{"formula": "Al3GaO6", "sg": "R3", "case": "Hg dopant on a Ga site, on 1 of 4 sublattice sites", "xc": "PBEsol+D3(BJ)", "remark": "doubtful: it includes the strain energy of another functional's geometry", "ΔE_sub [eV]": 6.53}
{"formula": "Hf2ZrTiO8", "sg": "Pmm2", "case": "neutral Hf-site vacancy (site 1 of 2), supercell of 24 atoms", "xc": "PBE", "average displacement of first-nearest-neighbor atoms away from the defect site [Å]": 0.163, "max. displacement of host atoms [Å]": 0.288}
{"formula": "ZnCuF4", "sg": "I4/mcm", "xc": "r2SCAN", "remark": "doubtful: it includes the strain energy of another functional's geometry", "formation energy per atom [eV atom⁻¹]": -2.14}
{"formula": "CdZrNi2In", "sg": "Cmmm", "xc": "PBE", "remark": "doubtful: it includes the strain energy of another functional's geometry", "formation energy per atom [eV atom⁻¹]": -0.20}
{"formula": "CdInGaSe4", "sg": "I-4", "xc": "LDA", "me* [m_e]": 0.10}
{"formula": "nitratine (NaNO3)", "xc": "PBEsol", "remark": "doubtful: it includes the strain energy of another functional's geometry", "formation energy per atom [eV atom⁻¹]": -1.05, "expt.": "formation enthalpy = -467.85 kJ/mol, or -0.96979 eV/atom (298 K)"}
{"formula": "Sn3PbSe4", "sg": "Pm-3m", "xc": "PBE", "mixing energy relative to PbSe and SnSe in the Fm-3m structure [meV per atom]": 5.271}
{"formula": "(001) LuTaO4 surface", "sg": "P2/c", "case": "5.2 Å thick layer", "xc": "PBE", "average nearest-neighbour interatomic distance [Å]": 1.909, "height difference between the highest and lowest nuclei in the film [Å]": 4.421, "shortest interatomic distance [Å]": 1.820}
{"formula": "(100) ZnSnO3 surface", "sg": "C2/m", "case": "19.0 Å thick layer", "xc": "HSE06@PBE", "conduction band minimum below the vacuum level [eV]": 5.35}
{"formula": "Si3C", "sg": "R-3m", "case": "P dopant on a C site, on 1 of 8 sublattice sites", "xc": "r2SCAN", "electronic density of states near the Fermi level (within about 0.4 eV) [states/eV per atom]": 0.154}
{"formula": "LaAuAl3", "sg": "I4mm", "xc": "r2SCAN", "electronic density of states near the Fermi level (within about 0.4 eV) [states/eV per atom]": 0.257}
{"formula": "(010) PdNiGe2 surface", "sg": "P21/m", "case": "5.2 Å thick layer", "xc": "rev-vdW-DF2", "remark": "doubtful", "electronic density of states near the Fermi level (within about 0.2 eV) [states/eV per atom]": 0.426}